First-principles data

crystal  space group  case  functional  remark  surface energy [J m⁻²]
ordered Mg0.2Zn0.8Te  I-4, tetragonal  (312) surface  DFT (r2SCAN)  -  0.3
Hg7PbTl24Br40  I-4m2, tetragonal  (112) surface  DFT (r2SCAN)  perhaps lowered by a distortion  0.1
zinc fluorotitanate  R-3, rhombohedral  (2-1-16) surface  DFT (r2SCAN)  -  0.5
Au4Pd3La2  Fmmm, orthorhombic  (001) surface  DFT (r2SCAN)  -  1.0
α-Cs2MoO4  Pnma  (100) surface  r2SCAN+rVV10  -  0.4
A15 PtMo3  Pm-3n, cubic  (211) surface  r2SCAN+rVV10  -  3.2
Mg3Ca4  R-3, rhombohedral  (11-20) surface  DFT (r2SCAN)  -  0.6
TlBe2Hf2  P4/mbm, tetragonal  (211) surface  DFT (r2SCAN)  -  2.1
Ca7SnTa12O38  R3  (12-32) surface  DFT (r2SCAN)  -  0.9
Ni2TaSe2S  P2_1/m, monoclinic  (10-1) surface, treated as non-magnetic  r2SCAN+rVV10  -  0.2
CsAg3Te2  C2/m  (40-1) surface  r2SCAN+rVV10  -  0.5
AlY3S6  Cmc2_1, orthorhombic  (131) surface  r2SCAN+rVV10  -  0.8
LaLi3P2  P-3m1, trigonal  (01-13) surface  DFT (r2SCAN)  -  0.8
InMg2AgSe4  Cm, monoclinic  (11-2) surface  r2SCAN+rVV10  -  0.6
Ni3Fe7  C2/m, monoclinic  (11-2) surface  DFT (r2SCAN)  -  2.3
CuAu-ordered Ga0.5Al0.5As  P-4m2, tetragonal  (210) surface  DFT (r2SCAN)  -  1.0
calcium monoaluminate  Pna2_1, orthorhombic  (110) surface  DFT (r2SCAN)  may be polar  1.6
Sc3As2S  Immm, orthorhombic  (103) surface  DFT-PBEsol  -  0.7
Ti4VSi3  P-31m  (11-22) surface  DFT (r2SCAN)  -  2.2
rhombohedral elemental antimony  -  (01-15) surface  rev-vdW-DF2  -  0.4
AlZn2Hf  P4/mmm, tetragonal  (211) surface  DFT (r2SCAN)  -  2.0
La7RhTi8Sb8O48  P312  (11-20) surface  DFT (r2SCAN)  perhaps lowered by a distortion  1.7
BaSiN2  Cmce  (010) surface  DFT (r2SCAN)  -  0.5
Rh2ThSi2  I4/mmm, tetragonal  (104) surface  DFT (r2SCAN)  -  1.7
Sn4Y5  Pnma, orthorhombic  (100) surface  DFT (r2SCAN)  -  1.1
NaMg2Si3O9H  P-1, triclinic  (011) surface  DFT (r2SCAN)  -  0.9
Pb2Pt  I4/mcm, tetragonal  (110) surface  DFT-PBEsol  -  0.5
NbNiP  Pnma  (013) surface, no spin  DFT (r2SCAN)  -  2.0
Tb5Se6  C2/m, monoclinic  (101) surface  r2SCAN+rVV10  -  0.7
Al8Fe4Sm  I4/mmm, tetragonal  (101) surface  DFT (r2SCAN)  -  1.8
L12 Pt3Y  -  (211) surface  DFT (r2SCAN)  -  1.9
Cu8Ge  I4/mmm  (301) surface  DFT (r2SCAN)  -  1.4